| crystal | system | theory | shortest distance from the molecule's H to the surface's Cu [Å] | net Bader charge of the adsorbed molecule [e] |
|---|---|---|---|---|
| bare Cu(111) | methoxo(methyl)bis(methylcyclopentadienyl)hafnium adsorbed, 1.48 nm² cell | r2SCAN+rVV10 | 1.98 | 0.03 |